Ru$_{2}$LaGe$_{2}$ (I4/mmm); PW91; density of states within about 0.2 eV of the Fermi level: 0.455 states/eV per atom
MoZrGeSi$_{3}$ (Amm2), fixed WMoGeSi$_{3}$ cell; SCAN; density of states within about 0.2 eV of the Fermi level: 0.354 states/eV per atom